When Y3PtGe3 (C2/m) is calculated with r2SCAN meta-GGA, the plasma frequency is 2.55 eV, the rms Fermi velocity is 3.34 ×10⁵ m/s, the resistivity times mean free path is 26.8 ×10⁻¹⁶ Ω m², the lowest plasma frequency is 2.20 eV, the highest plasma frequency is 2.88 eV and the resistivity times mean free path along best axis is 20.7 ×10⁻¹⁶ Ω m².